{"compound": "LaNiPO", "space_group": "P4/nmm", "system": "r2SCAN structure", "method": "PBEsol + Boltzmann transport with a constant mean free path", "remark": "the same calculation in r2SCAN missed its lab check; a component's sign depends on the scattering that is assumed; so anisotropic that a polycrystal's value can lie far from the mean; numerically unsure, as it hardly conducts in one direction", "low-field ordinary Hall constant at 295 K for a field applied along the a direction (positive if hole-like) [×10⁻¹⁰ m³/C]": 0.129, "low-field ordinary Hall coefficient R_H at 295 K for B ∥ c [×10⁻¹⁰ m³/C]": -0.906, "direction-averaged initial slope dρ_H/dB of the ordinary Hall resistivity at 295 K (negative if electron-like) [×10⁻¹⁰ m³/C]": -0.216}
{"compound": "Cs5Cd2Tl11", "space_group": "Amm2", "system": "r2SCAN structure, axes a < c < b", "method": "r2SCAN+SOC + Boltzmann transport with a constant mean free path", "remark": "the same calculation in r2SCAN missed its lab check; so anisotropic that a polycrystal's value can lie far from the mean", "low-field ordinary Hall constant at 295 K for a field applied along the a direction (positive if hole-like) [×10⁻¹⁰ m³/C]": 154, "ordinary R_H (B ∥ b, B → 0, 295 K) [×10⁻¹⁰ m³/C]": 135, "low-field ordinary Hall coefficient R_H at 295 K for B ∥ c [×10⁻¹⁰ m³/C]": 109, "direction-averaged initial slope dρ_H/dB of the ordinary Hall resistivity at 295 K (negative if electron-like) [×10⁻¹⁰ m³/C]": 133}
{"compound": "Rh1 Sn1 Zr1", "space_group": "#189", "system": "geometry optimized at the r²SCAN level", "method": "r2SCAN+SOC + Boltzmann transport with a constant relaxation time", "remark": "the same calculation in r2SCAN missed its lab check on Hall coefficients for a constant mean free path; so anisotropic that a polycrystal's value can lie far from the mean", "low-field ordinary Hall constant at 295 K for a field applied along the a direction (positive if hole-like) [×10⁻¹⁰ m³/C]": 11.1, "low-field ordinary Hall coefficient R_H at 295 K for B ∥ c [×10⁻¹⁰ m³/C]": 24.1, "direction-averaged initial slope dρ_H/dB of the ordinary Hall resistivity at 295 K (negative if electron-like) [×10⁻¹⁰ m³/C]": 15.4}
{"compound": "Ga5 Zr3", "space_group": "#63", "system": "DFT-r2SCAN optimised structure, b_0 < a_0 < c_0", "method": "r2SCAN+SOC + Boltzmann transport with a constant relaxation time", "remark": "the same calculation in r2SCAN missed its lab check on Hall coefficients for a constant mean free path", "low-field ordinary Hall constant at 295 K for a field applied along the a direction (positive if hole-like) [×10⁻¹⁰ m³/C]": 6.68, "ordinary R_H (B ∥ b, B → 0, 295 K) [×10⁻¹⁰ m³/C]": 4.25, "low-field ordinary Hall coefficient R_H at 295 K for B ∥ c [×10⁻¹⁰ m³/C]": 3.81, "direction-averaged initial slope dρ_H/dB of the ordinary Hall resistivity at 295 K (negative if electron-like) [×10⁻¹⁰ m³/C]": 4.91}
{"compound": "Cu1 Lu1 Sn1", "space_group": "#194", "system": "geometry optimized at the r²SCAN level", "method": "HSE06 + Boltzmann transport with a constant mean free path", "remark": "the same calculation in r2SCAN missed its lab check; the mean Hall coefficient's sign depends on the scattering that is assumed", "low-field ordinary Hall constant at 295 K for a field applied along the a direction (positive if hole-like) [×10⁻¹⁰ m³/C]": -1.50, "low-field ordinary Hall coefficient R_H at 295 K for B ∥ c [×10⁻¹⁰ m³/C]": -0.966, "direction-averaged initial slope dρ_H/dB of the ordinary Hall resistivity at 295 K (negative if electron-like) [×10⁻¹⁰ m³/C]": -1.32}
{"compound": "Au2 Ca1", "space_group": "#74", "system": "r2SCAN-optimized geometry with lattice parameters a < b < c", "method": "r2SCAN+SOC + Boltzmann transport with a constant relaxation time", "remark": "the same calculation in r2SCAN missed its lab check on Hall coefficients for a constant mean free path", "low-field ordinary Hall constant at 295 K for a field applied along the a direction (positive if hole-like) [×10⁻¹⁰ m³/C]": -4.17, "ordinary R_H (B ∥ b, B → 0, 295 K) [×10⁻¹⁰ m³/C]": -1.23, "low-field ordinary Hall coefficient R_H at 295 K for B ∥ c [×10⁻¹⁰ m³/C]": -2.18, "direction-averaged initial slope dρ_H/dB of the ordinary Hall resistivity at 295 K (negative if electron-like) [×10⁻¹⁰ m³/C]": -2.53}
{"compound": "YNiAl", "space_group": "P-62m", "system": "r2SCAN structure", "method": "PBEsol + Boltzmann transport with a constant mean free path", "remark": "the same calculation in r2SCAN missed its lab check; a component's sign depends on the scattering that is assumed; so anisotropic that a polycrystal's value can lie far from the mean", "low-field ordinary Hall constant at 295 K for a field applied along the a direction (positive if hole-like) [×10⁻¹⁰ m³/C]": 0.752, "low-field ordinary Hall coefficient R_H at 295 K for B ∥ c [×10⁻¹⁰ m³/C]": 0.134, "direction-averaged initial slope dρ_H/dB of the ordinary Hall resistivity at 295 K (negative if electron-like) [×10⁻¹⁰ m³/C]": 0.546}
{"compound": "Ba1 Ir2 Si2", "space_group": "#14", "system": "r2SCAN-relaxed structure, b < c < a", "method": "PBEsol + Boltzmann transport with a constant mean free path", "remark": "the same calculation in r2SCAN missed its lab check; so anisotropic that a polycrystal's value can lie far from the mean", "direction-averaged initial slope dρ_H/dB of the ordinary Hall resistivity at 295 K (negative if electron-like) [×10⁻¹⁰ m³/C]": 2.92}
{"compound": "B33 ZrNi", "system": "geometry optimized at the r²SCAN level, axis convention a < c < b", "method": "LAK + Boltzmann transport with a constant mean free path", "remark": "the same calculation in r2SCAN missed its lab check; the lattice has imaginary phonons at 295 K in one or more functionals; a component's sign depends on the scattering that is assumed", "low-field ordinary Hall constant at 295 K for a field applied along the a direction (positive if hole-like) [×10⁻¹⁰ m³/C]": -0.278, "ordinary R_H (B ∥ b, B → 0, 295 K) [×10⁻¹⁰ m³/C]": 0.871, "low-field ordinary Hall coefficient R_H at 295 K for B ∥ c [×10⁻¹⁰ m³/C]": -2.53, "direction-averaged initial slope dρ_H/dB of the ordinary Hall resistivity at 295 K (negative if electron-like) [×10⁻¹⁰ m³/C]": -0.647}
{"compound": "Nb6 Zn7", "space_group": "#166", "system": "geometry optimized at the r²SCAN level", "method": "r2SCAN + Boltzmann transport with a constant mean free path", "remark": "this method missed its lab check; the bands' parts of the mean Hall coefficient nearly cancel, so unequal scattering could change even its sign", "low-field ordinary Hall constant at 295 K for a field applied along the a direction (positive if hole-like) [×10⁻¹⁰ m³/C]": 5.76, "low-field ordinary Hall coefficient R_H at 295 K for B ∥ c [×10⁻¹⁰ m³/C]": -29.8, "direction-averaged initial slope dρ_H/dB of the ordinary Hall resistivity at 295 K (negative if electron-like) [×10⁻¹⁰ m³/C]": -6.09}
{"compound": "Al1 Lu1", "space_group": "#57", "system": "at the r2SCAN equilibrium geometry, lattice constants ordered c < a < b", "method": "HSE06 + Boltzmann transport with a constant mean free path", "remark": "the same calculation in r2SCAN missed its lab check; the mean Hall coefficient's sign depends on the scattering that is assumed", "low-field ordinary Hall constant at 295 K for a field applied along the a direction (positive if hole-like) [×10⁻¹⁰ m³/C]": 1.57, "ordinary R_H (B ∥ b, B → 0, 295 K) [×10⁻¹⁰ m³/C]": -0.962, "low-field ordinary Hall coefficient R_H at 295 K for B ∥ c [×10⁻¹⁰ m³/C]": 1.78, "direction-averaged initial slope dρ_H/dB of the ordinary Hall resistivity at 295 K (negative if electron-like) [×10⁻¹⁰ m³/C]": 0.797}
{"compound": "Ge2 La1 Pt2", "space_group": "#14", "system": "r2SCAN-relaxed structure, b < c < a", "method": "r2SCAN+SOC + Boltzmann transport with a constant mean free path", "remark": "the same calculation in r2SCAN missed its lab check; so anisotropic that a polycrystal's value can lie far from the mean", "direction-averaged initial slope dρ_H/dB of the ordinary Hall resistivity at 295 K (negative if electron-like) [×10⁻¹⁰ m³/C]": -0.703}
{"compound": "Cu6 P5 Sr2", "space_group": "#139", "system": "geometry optimized at the r²SCAN level", "method": "r2SCAN + Boltzmann transport with a constant relaxation time", "remark": "this method missed its lab check on Hall coefficients for a constant mean free path", "low-field ordinary Hall constant at 295 K for a field applied along the a direction (positive if hole-like) [×10⁻¹⁰ m³/C]": 9.61, "low-field ordinary Hall coefficient R_H at 295 K for B ∥ c [×10⁻¹⁰ m³/C]": 1.93, "direction-averaged initial slope dρ_H/dB of the ordinary Hall resistivity at 295 K (negative if electron-like) [×10⁻¹⁰ m³/C]": 7.05}
{"compound": "TlCu6S4", "space_group": "I4/mmm", "system": "r2SCAN structure", "method": "HSE06 + Boltzmann transport with a constant mean free path", "remark": "the same calculation in r2SCAN missed its lab check; so anisotropic that a polycrystal's value can lie far from the mean", "low-field ordinary Hall constant at 295 K for a field applied along the a direction (positive if hole-like) [×10⁻¹⁰ m³/C]": 5.66, "low-field ordinary Hall coefficient R_H at 295 K for B ∥ c [×10⁻¹⁰ m³/C]": 10.4, "direction-averaged initial slope dρ_H/dB of the ordinary Hall resistivity at 295 K (negative if electron-like) [×10⁻¹⁰ m³/C]": 7.23}
{"compound": "Ga", "space_group": "#63", "system": "geometry optimized at the r²SCAN level, axis convention a < c < b", "method": "PBEsol + Boltzmann transport with a constant relaxation time", "remark": "the same calculation in r2SCAN missed its lab check on Hall coefficients for a constant mean free path; the lattice has imaginary phonons at 295 K in one or more functionals; the mean Hall coefficient's sign depends on the scattering that is assumed", "low-field ordinary Hall constant at 295 K for a field applied along the a direction (positive if hole-like) [×10⁻¹⁰ m³/C]": -0.026, "ordinary R_H (B ∥ b, B → 0, 295 K) [×10⁻¹⁰ m³/C]": 0.132, "low-field ordinary Hall coefficient R_H at 295 K for B ∥ c [×10⁻¹⁰ m³/C]": -0.016, "direction-averaged initial slope dρ_H/dB of the ordinary Hall resistivity at 295 K (negative if electron-like) [×10⁻¹⁰ m³/C]": 0.030}
{"compound": "Ni2 Si2 Zr1", "space_group": "#139", "system": "geometry optimized at the r²SCAN level", "method": "PBEsol + Boltzmann transport with a constant mean free path", "remark": "the same calculation in r2SCAN missed its lab check", "low-field ordinary Hall constant at 295 K for a field applied along the a direction (positive if hole-like) [×10⁻¹⁰ m³/C]": 0.989, "low-field ordinary Hall coefficient R_H at 295 K for B ∥ c [×10⁻¹⁰ m³/C]": 0.166, "direction-averaged initial slope dρ_H/dB of the ordinary Hall resistivity at 295 K (negative if electron-like) [×10⁻¹⁰ m³/C]": 0.715}
{"compound": "TaIrTe4", "space_group": "Pmn21", "system": "r2SCAN structure, axes a < b < c", "method": "LAK + Boltzmann transport with a constant mean free path", "remark": "the same calculation in r2SCAN missed its lab check; without dispersion, so weakly bound layers or chains may lie too far apart; its Fermi surface is small, so slight doping could change this greatly; a component's sign depends on the scattering that is assumed; so anisotropic that a polycrystal's value can lie far from the mean; numerically unsure, as it hardly conducts in one direction", "low-field ordinary Hall constant at 295 K for a field applied along the a direction (positive if hole-like) [×10⁻¹⁰ m³/C]": 692, "ordinary R_H (B ∥ b, B → 0, 295 K) [×10⁻¹⁰ m³/C]": 120, "low-field ordinary Hall coefficient R_H at 295 K for B ∥ c [×10⁻¹⁰ m³/C]": -194, "direction-averaged initial slope dρ_H/dB of the ordinary Hall resistivity at 295 K (negative if electron-like) [×10⁻¹⁰ m³/C]": 206}
{"compound": "Ba1 In1", "space_group": "#63", "system": "at the r2SCAN equilibrium geometry, lattice constants ordered c < a < b", "method": "PBEsol + Boltzmann transport with a constant relaxation time", "remark": "the same calculation in r2SCAN missed its lab check on Hall coefficients for a constant mean free path; the mean Hall coefficient's sign depends on the scattering that is assumed", "low-field ordinary Hall constant at 295 K for a field applied along the a direction (positive if hole-like) [×10⁻¹⁰ m³/C]": -17.3, "ordinary R_H (B ∥ b, B → 0, 295 K) [×10⁻¹⁰ m³/C]": -3.64, "low-field ordinary Hall coefficient R_H at 295 K for B ∥ c [×10⁻¹⁰ m³/C]": -15.2, "direction-averaged initial slope dρ_H/dB of the ordinary Hall resistivity at 295 K (negative if electron-like) [×10⁻¹⁰ m³/C]": -12.1}
{"compound": "Pd2Ga", "space_group": "Pnma", "system": "r2SCAN structure, axes b < a < c", "method": "LAK + Boltzmann transport with a constant mean free path", "remark": "the same calculation in r2SCAN missed its lab check", "low-field ordinary Hall constant at 295 K for a field applied along the a direction (positive if hole-like) [×10⁻¹⁰ m³/C]": 0.814, "ordinary R_H (B ∥ b, B → 0, 295 K) [×10⁻¹⁰ m³/C]": -0.177, "low-field ordinary Hall coefficient R_H at 295 K for B ∥ c [×10⁻¹⁰ m³/C]": 1.21, "direction-averaged initial slope dρ_H/dB of the ordinary Hall resistivity at 295 K (negative if electron-like) [×10⁻¹⁰ m³/C]": 0.616}
{"compound": "Y5S7", "space_group": "C2/m", "system": "r2SCAN structure, axes b < c < a", "method": "r2SCAN+SOC + Boltzmann transport with a constant mean free path", "remark": "the same calculation in r2SCAN missed its lab check; a component's sign depends on the scattering that is assumed; so anisotropic that a polycrystal's value can lie far from the mean", "direction-averaged initial slope dρ_H/dB of the ordinary Hall resistivity at 295 K (negative if electron-like) [×10⁻¹⁰ m³/C]": -3.68}
{"compound": "cubic antiperovskite Ca3AuN", "system": "geometry optimized at the r²SCAN level", "method": "HSE06 + Boltzmann transport with a constant relaxation time", "remark": "the same calculation in r2SCAN missed its lab check on Hall coefficients for a constant mean free path; the mean Hall coefficient's sign depends on the scattering that is assumed", "ordinary low-field Hall coefficient R_H at 295 K (negative for electrons) [×10⁻¹⁰ m³/C]": 0.698}
{"compound": "AuCu3-type ScIn3", "space_group": "#221", "method": "r2SCAN + Boltzmann transport with electron-phonon scattering", "remark": "this method missed its lab check on Hall coefficients for a constant mean free path", "ordinary low-field Hall coefficient R_H at 295 K (negative for electrons) [×10⁻¹⁰ m³/C]": -3.79, "phonon-limited μ_H(295 K) [cm2/V·s]": 25}
{"compound": "ZrNi2", "space_group": "Fd-3m", "system": "r2SCAN structure", "method": "r2SCAN + Boltzmann transport with a constant mean free path", "remark": "this method missed its lab check; the lattice has imaginary phonons at 295 K in one or more functionals; the mean Hall coefficient's sign depends on the scattering that is assumed; the bands' parts of the mean Hall coefficient nearly cancel, so unequal scattering could change even its sign", "ordinary low-field Hall coefficient R_H at 295 K (negative for electrons) [×10⁻¹⁰ m³/C]": -0.235}
{"compound": "Ca1 In1 Pd1", "space_group": "#62", "system": "DFT-r2SCAN optimised structure, b_0 < a_0 < c_0", "method": "r2SCAN+SOC + Boltzmann transport with a constant mean free path", "remark": "the same calculation in r2SCAN missed its lab check; a component's sign depends on the scattering that is assumed; so anisotropic that a polycrystal's value can lie far from the mean", "low-field ordinary Hall constant at 295 K for a field applied along the a direction (positive if hole-like) [×10⁻¹⁰ m³/C]": 3.71, "ordinary R_H (B ∥ b, B → 0, 295 K) [×10⁻¹⁰ m³/C]": -0.156, "low-field ordinary Hall coefficient R_H at 295 K for B ∥ c [×10⁻¹⁰ m³/C]": 2.59, "direction-averaged initial slope dρ_H/dB of the ordinary Hall resistivity at 295 K (negative if electron-like) [×10⁻¹⁰ m³/C]": 2.05}